{"compound": "Ca3SeSiC2", "space_group": "Cmmm", "method": "hybrid DFT (HSE06)", "remark": "doubtful: the cell and its end members may not have kept one structure", "energy of mixing from Ca3SeC3 and Ca3SeSi3 in the Cmmm structure [meV/atom]": 329.1}